Simulation summary

We ran HSEsol on KAcSiS4 in P21/m and found that its computed band gap is 3.7 eV.

When orthorhombic CsAuO in Cmcm, orthorhombic is calculated with HSE06, the computed band gap is 2.4 eV.

When orthorhombic CoFeGaO4 in Imma, orthorhombic is calculated with r2SCAN+U, the computed band gap is 1.4 eV.

We ran HSEsol on orthorhombic CsPbBr3 in Cmcm, orthorhombic and found that its computed band gap is 3.4 eV.

When Mn2BeB2 in Cmcm is calculated with r2SCAN, the computed band gap is 0.0 eV.

When monoclinic GdVWO6 in P21, monoclinic is calculated with r2SCAN, the computed band gap is 0.6 eV.

We ran r2SCAN+U+rVV10 on monoclinic FeCrBr4 in P2/c, monoclinic and found that its computed band gap is 1.1 eV.

When LaCu3Ga4O12 in C2/m is calculated with r2SCAN, the computed band gap is 1.1 eV.

When TaNCl in Pmmn is calculated with r2SCAN+rVV10, the computed band gap is 0.0 eV.

When orthorhombic NbNiAs2 in Pnma, orthorhombic is calculated with HSE06, the computed band gap is 0.0 eV.

When cubic GaTaF6 in Fm-3m, cubic is calculated with r2SCAN0, the computed band gap is 6.6 eV.

We ran r2SCAN+rVV10 on monoclinic Cu2SeS3 in P21, monoclinic and found that its computed band gap is 0.0 eV.

When orthorhombic K2AuSb in Cmcm, orthorhombic is calculated with HSE06 with spin-orbit coupling, the computed band gap is 1.4 eV.

When monoclinic SrBe4O5 in C2, monoclinic is calculated with r2SCANh, the computed band gap is 5.8 eV.

We ran r2SCAN on orthorhombic KCr2H7 in Amm2, orthorhombic and found that its computed band gap is 0.4 eV.

When LaAuSeS in Pbcm is calculated with DD-RSH-CAM with spin-orbit coupling, the computed band gap is 1.8 eV.